DFT results

InNb2S8Sc (P2, #3) / r2SCAN / harmonic average of the effective mass of holes over crystal directions 0.402 m_0 / highest Γ-point phonon frequency of the simulation cell 403.3 cm-1
HfO9Pb3Zr2 (P3m1, #156) / r2SCAN / harmonic average of the effective mass of holes over crystal directions 0.904 m_0
IO6PtRb (P312, #149) / PBEsol (remark: doubtful: two programs disagree under PBEsol) / harmonic average of the effective mass of holes over crystal directions 6.321 m_0
K2AlTlI6 (R3) / r2SCAN (remark: doubtful) / harmonic average of the effective mass of holes over crystal directions 1.530 m_0
Br3InRb (Imm2, #44) / optB86b-vdW (remark: doubtful) / harmonic average of the effective mass of holes over crystal directions 1.535 m_0
Au2Br3IRb6 (C2, #5) / r2SCAN (remark: doubtful) / harmonic average of the effective mass of holes over crystal directions 2.449 m_0
In2Ga3Al2P7 (R3m) / PBEsol / harmonic average of the effective mass of holes over crystal directions 0.304 m_0 / Voigt–Reuss–Hill shear modulus 42.71 GPa / E_Hill 108.5 GPa / elastic constant C11 142.7 GPa / elastic constant C12 49.33 GPa
Ca2Cl3F (Pmn21, #31) / PBEsol / harmonic average of the effective mass of holes over crystal directions 2.297 m_0 / Voigt–Reuss–Hill shear modulus 18.22 GPa / E_Hill 45.67 GPa / highest Γ-point phonon frequency of the simulation cell 345.5 cm-1 / Hill-averaged Poisson ratio 0.253 / longitudinal acoustic velocity (polycrystalline average) 4.480 km s⁻¹
NaRbS2Zn (C2/c, #15) / r2SCAN / harmonic average of the effective mass of holes over crystal directions 0.993 m_0
CdCu2Se2SiTe2 (C2, #5) / HISS / harmonic average of the effective mass of holes over crystal directions 0.283 m_0 / Voigt–Reuss–Hill shear modulus 26.22 GPa / E_Hill 68.43 GPa / highest Γ-point phonon frequency of the simulation cell 418.1 cm-1 / Hill-averaged Poisson ratio 0.305 / longitudinal acoustic velocity (polycrystalline average) 4.075 km s⁻¹
Hf2NbO8Y (I-4, #82) / r2SCAN / harmonic average of the effective mass of holes over crystal directions 1.919 m_0
AlBPSb (R3m, #160) / LDA / harmonic average of the effective mass of holes over crystal directions 0.261 m_0 / Voigt–Reuss–Hill shear modulus 63.45 GPa / E_Hill 155.2 GPa / elastic constant C11 188.6 GPa / elastic constant C12 46.47 GPa